At the r²SCAN level, Cd3BPO7 (Cm) shows an average distance from Cd to its 4 nearest neighbors of 2.269 Å. At the PBEsol+D3(BJ) level, a Sr-on-Mg substitution in magnesium nitride (Mg3N2) (Ia-3) (1 of 24 replaced) (remark: doubtful: it includes the strain energy of another functional's geometry) shows a ΔE_sub of 1.5 eV. At the r²SCAN level, a Sb-on-Te substitution in Sr2OTe (Cmcm) (1 of 8 replaced) (remark: doubtful) shows a maximum site-projected spin moment of 0.538 Bohr magnetons. According to evGW0@r2SCAN, Rb2GeClI2Br (Immm) has a calculated band-gap energy of 2.4 eV. According to HSEsol, a thin (100)-oriented layer of Zr2Ge (approx. thickness 8 Å, Si instead of the outermost Ge) has a work function of 3.5 eV. At the HISS level, a Se-on-I substitution in BeZnI4 (C2) (1 of 24 replaced) shows a calculated largest gap near EF of 2.271 eV, a calculated HOMO-LUMO gap of 2.215 eV, a total spin moment ms of the cell of 1 Bohr magnetons and a maximum site-projected spin moment of 0.459 Bohr magnetons. According to r2SCAN+D3(BJ), ZrSnS2Se2 (Cm) has a ΔEf of -1.0 eV/atom. At the r2SCAN+rVV10 level, Rb2Co2NiS4 (Fmmm) shows a maximum site-projected spin moment of 1.013 Bohr magnetons. According to SCAN+rVV10, a two-dimensional structure of TeSe2 (C2) (2-layer) has a directionally averaged hole effective mass (harmonic mean) of 0.376 m_0. According to TASK, a neutral C vacancy defect in PbC2N2S2 (C2/c) (28-atom host supercell) has a total spin moment ms of the cell of 1.999 Bohr magnetons and a maximum site-projected spin moment of 0.622 Bohr magnetons. According to mBEEF, the (100) facet of HfCoAs (Pnma) (9.6 Å slab) (remark: doubtful: it includes the strain energy of another functional's geometry) has a surface energy γ of 2.1 J/m². At the HSE level, BaSr2AlO4F (I4/mcm) shows a calculated largest gap near EF of 6.132 eV and a calculated HOMO-LUMO gap of 6.132 eV.